{"compound": "BaRuO₄", "space_group": "I4₁/a", "method": "r2SCAN+rVV10", "net magnetization [μ_B/atom]": 0.00}
{"compound": "FeTi₂O₆", "space_group": "Fddd", "method": "r2SCAN+U", "net magnetization [μ_B/atom]": 0.00}